FePt5 [P-62m] was studied in SevenNet-0 (machine-learned potential), where its C44 equals 29.94 GPa, its νH equals 0.418, its longitudinal sound speed in the polycrystalline material equals 4.007 km s⁻¹, its aggregate shear-wave velocity VS equals 1.506 km s⁻¹ and its Debye characteristic temperature from elastic data equals 206.4 K.
Within DFT (PBEsol), zinc-blende BePo is found to have a C44 of 41.14 GPa, a νH of 0.237, a longitudinal sound speed in the polycrystalline material of 3.603 km s⁻¹, an aggregate shear-wave velocity VS of 2.116 km s⁻¹ and a Debye characteristic temperature from elastic data of 240.1 K.
Ti3AuAl2 [P4/mmm] was studied in MACE-MPA-0 (machine-learned potential), where its C44 equals 100.5 GPa, its νH equals 0.297, its longitudinal sound speed in the polycrystalline material equals 5.723 km s⁻¹, its aggregate shear-wave velocity VS equals 3.076 km s⁻¹ and its Debye characteristic temperature from elastic data equals 401.8 K.
Within PET-OMat-S (machine-learned potential), Nb4V2Mo3 [P-3m1, No. 164] is found to have a C44 of 50.62 GPa, a νH of 0.420, a longitudinal sound speed in the polycrystalline material of 5.239 km s⁻¹, an aggregate shear-wave velocity VS of 1.943 km s⁻¹ and a Debye characteristic temperature from elastic data of 258.7 K.
Within PET-OMat-S+D3(BJ) (machine-learned potential), Ga7As5Sb2 [R3m, No. 160] is found to have a C44 of 31.62 GPa, a νH of 0.252 and a Vickers hardness (empirical model) of 5.348 GPa.
Within PET-OMAD-S (machine-learned potential), Au6Zn8Ga [R-3, No. 148] is found to have a C44 of 23.88 GPa, a νH of 0.383, a longitudinal sound speed in the polycrystalline material of 3.544 km s⁻¹, an aggregate shear-wave velocity VS of 1.546 km s⁻¹ and a Debye characteristic temperature from elastic data of 202.3 K.
Hf3Zr2CN4 [I4mm, No. 107] was studied in PET-OMat-S (machine-learned potential), where its C44 equals 122.6 GPa, its νH equals 0.244, its longitudinal sound speed in the polycrystalline material equals 6.350 km s⁻¹, its aggregate shear-wave velocity VS equals 3.693 km s⁻¹ and its Debye characteristic temperature from elastic data equals 532.2 K.
Within DFT (PBEsol), Zr4CuGa [P4/mcc, No. 124] is found to have a C44 of 30.06 GPa, a maximum zone-centre phonon frequency ω_max of the modelled cell of 257.5 cm-1, a νH of 0.398, a longitudinal sound speed in the polycrystalline material of 4.542 km s⁻¹, an aggregate shear-wave velocity VS of 1.871 km s⁻¹ and a Debye characteristic temperature from elastic data of 236.1 K.
Within MACE-MPA-0+D3(BJ) (machine-learned potential), TlCdSbBr6 [P312, No. 149] is found to have a C44 of 6.20 GPa, a νH of 0.402, a longitudinal sound speed in the polycrystalline material of 2.546 km s⁻¹, an aggregate shear-wave velocity VS of 1.032 km s⁻¹ and a Debye characteristic temperature from elastic data of 104.5 K.
Within SevenNet-l3i5 (machine-learned potential), NbNO [I41md, No. 109] is found to have a C44 of 15.77 GPa, a νH of 0.398, a longitudinal sound speed in the polycrystalline material of 6.867 km s⁻¹, an aggregate shear-wave velocity VS of 2.824 km s⁻¹ and a Debye characteristic temperature from elastic data of 398.2 K.
Within PET-OMat-S (machine-learned potential), Co6Pd [R-3m, No. 166] is found to have a C44 of 76.86 GPa, a νH of 0.275, a longitudinal sound speed in the polycrystalline material of 5.623 km s⁻¹, an aggregate shear-wave velocity VS of 3.130 km s⁻¹ and a Debye characteristic temperature from elastic data of 457.9 K.
ScAg3Zn2 [P63/mmc, No. 194] was studied in SevenNet-0 (machine-learned potential), where its C44 equals 10.27 GPa, its νH equals 0.422, its longitudinal sound speed in the polycrystalline material equals 3.539 km s⁻¹, its aggregate shear-wave velocity VS equals 1.301 km s⁻¹ and its Debye characteristic temperature from elastic data equals 169.0 K.
Pd3Cu2 [I4/mmm] was studied in EAM (force field), where its C44 equals 72.90 GPa, its νH equals 0.371, its longitudinal sound speed in the polycrystalline material equals 4.492 km s⁻¹, its aggregate shear-wave velocity VS equals 2.034 km s⁻¹ and its Debye characteristic temperature from elastic data equals 285.2 K.
Ti3Pd3SiGe2 [P-62m, No. 189] was studied in PET-MAD-S 1.6 (machine-learned potential), where its C44 equals 88.15 GPa, its maximum zone-centre phonon frequency ω_max of the modelled cell equals 365.3 cm-1, its mixing enthalpy with respect to P-62m TiPdGe and P-62m TiPdSi equals -7.859 meV per atom, its νH equals 0.297, its longitudinal sound speed in the polycrystalline material equals 5.790 km s⁻¹ and its aggregate shear-wave velocity VS equals 3.113 km s⁻¹.
Ti3Si5C8 [R3m, No. 160] was studied in r2SCAN meta-GGA (remark: doubtful: the cell is unstable against strain in DFT), where its C44 equals 25.75 GPa and its νH equals 0.331.
Nb3WMo4 [P4/mmm] was studied in PET-OMat-S (machine-learned potential), where its C44 equals 58.80 GPa and its νH equals 0.347.